[LDA] InAl₄Sb₅ [R3m] (remark: doubtful: it includes the strain energy of another functional's geometry): heat of formation = -0.13 eV atom⁻¹
[GLLB-SC] ScGaN₂ [P-4m2], ε_[100] = +4.5%, uniaxial: electron effective mass m* = 0.29 m_0
[MACE-MPA-0 (machine-learned potential)] Ta₃CB₂ [Amm2]: bulk modulus = 215 GPa
[PBE+D3] CdZnSe₂ [P3m1]: heat of formation = -0.58 eV atom⁻¹